{"formula": "sulfur grain-boundary diffusion along the CSL Σ5 (210)[001] symmetric tilt boundary in face-centred cubic silver", "xc": "RPBE", "remark": "the same calculation in r2SCAN missed its lab check; may depend on the cell's width", "segregation energy from its most stable site in bulk Ag (negative if bound) [eV]": -0.51}